compound, symmetry, system, functional, remark, result
gaseous Pt(PF3)3, -, name: tris(trifluorophosphine)platinum, binary-encounter-Bethe (BEB) theory on G0W0 levels//ωB97X-D3(BJ), not checked against measurements, electron-impact total ionization cross section (TICS) at 70 eV 23.0 Å²; electron-impact total ionization cross section (TICS) at 100 eV 24.0 Å²; electron-impact total ionization cross section (TICS) at 200 eV 21.3 Å²; electron-impact total ionization cross section (TICS) at 500 eV 13.7 Å²; electron-impact total ionization cross section (TICS) at 1000 eV 8.64 Å²
m-hafnium oxide, -, point defect Ce_Hf, DD-RSH-CAM, -, "nearest-neighbour Ce–O distance, charge state 0 2.13 angstrom; off-center displacement of Ce (charge state 0) 0.05 angstrom; nearest-neighbour Ce–O distance, charge state -1 2.21 angstrom; off-center displacement of Ce (charge state -1) 0.10 angstrom"
reaction of adsorbed SiH4 with adsorbed Br to give adsorbed SiH3 and adsorbed HBr on Mo(321) pre-covered with 6.3 Br atoms per nm², -, surface cell area 1.11 nm², r2SCAN+rVV10//rev-vdW-DF2, "not checked against measurements; the layer rearranges into a higher form than its reference, and a lower one may exist; an adsorbed state may be short-lived; it may split as it lands", reaction energy with each species adsorbed separately 0.71 eV
amorphous 2:3:1 indium-gallium-zinc oxide, -, "O atom (bonded to 2 In and 1 Ga; to 2 In, 1 Ga and 1 Zn without the defect; 2.87 Å from the defect) at interstitial H (charge -1; as a hydroxyl; nearest metals Ga at 2.5 Å, In at 2.7 Å, In at 2.8 Å, In at 3.0 Å and Ga at 3.0 Å)", r2SCAN, "not checked against measurements; a learned potential made the glass; it may ionize in a larger cell; metals trap two of the electrons, and in HSE06 such forms are almost never as stable as charge +1; without the cell's charged background, about 0.2 eV higher per unit of positive charge; with the core hole its sign may differ", "O 1s binding energy shift without final-state effects, relative to the O average in the defect-free film -0.57 eV; initial-state O 1s core-level shift (CLS) from the same atom's binding energy in the pristine structure -0.76 eV"
R3m-phase InGaZnO4 doped on the In site at Te/(Te + In) = 11.1 at.% (1.4×10²¹ Te atoms/cm³), -, "crystal with separate Ga and Zn layers, neutral dopants in a periodic supercell, undoped r2SCAN lattice parameters, Cs site symmetry, without SOC", TASK on r2SCAN geometries, "the same calculation in HSE06 missed its lab check; another form is close in energy, and other methods may prefer it", "absorption-edge blueshift of the pristine host in the rigid-band approximation (RBA) at equivalent electron doping 1.265 eV; optical effective mass for the same electron doping modeled by a rigid Fermi-level shift in the undoped host 0.476 m_0; unscreened plasma frequency ħω_p (rigid-band model of the undoped host, same electron density) 1.99 eV"
amorphous In-Zn oxide (In:Zn = 1:1), -, "In atom (bonded to 6 O; 3.33 Å from the defect) at an O vacancy holding two H (charge 0; as two H on metals; the missing O was bonded to 3 In and 1 Zn; nearest metals Zn at 1.9 Å, In at 2.1 Å, In at 2.2 Å, In at 2.8 Å and In at 3.0 Å)", HSE06 on r2SCAN geometries, "such values missed their lab check, which had only other elements; a learned potential made the glass", ¹¹⁵In NQCC (C_Q) 250 MHz
"tetragonal P42/nmc HfO2 with Y and Mo substituting 6.25% and 3.12% of the cations, respectively", -, "fully relaxed, single Hf29Y2MoO64 SQS", r2SCAN, the same calculation in r2SCAN+rVV10 missed its lab check, energy relative to the polar o-phase (Pca2_1) 41.6 meV per formula unit
hafnium diboride, P6/mmm, "point defect N_i, at 1 bar N2, assuming no compound formation", r2SCAN, not checked against measurements, common logarithm of the equilibrium N-to-host atom ratio in solid solution at 100 °C -54.4; common logarithm of the equilibrium N-to-host atom ratio in solid solution at 400 °C -32.0; common logarithm of the equilibrium N-to-host atom ratio in solid solution at 800 °C -21.6